## BiGaO6Te in P312, trigonal, (11-20) slab, half a layer of O termination above half a layer of O and O, from the bulk band edges
DFT-HSE06 results
electron affinity: 3.62 eV

## vanadium oxide VO2 in Pbca, orthorhombic, (001) slab, O termination above O and V
DFT-r2SCAN results
tensile surface stress averaged over directions: -0.1 N/m

## GaGeTe in R-3m, self-trapped electron
r²SCAN+rVV10 results
remark: no self-trapped carrier was found
trapping energy: 0.00 eV

## CsPo2Sb in P21/c, monoclinic, missing Cs atom (VCs), in the growth that favours it most
r²SCAN+rVV10 with HSE06 band edges results
formation energy with Fermi level at valence band top (charge +1): 0.65 eV
formation energy with Fermi level at valence band top (charge -1): 1.39 eV